zirconium palladium antimonide (ZrPdSb) [Pnma, no. 62], (001) surface, t_film = 7.9 Å by HISS (remark: doubtful: it includes the strain energy of another functional's geometry) => surface energy 1.74 J/m²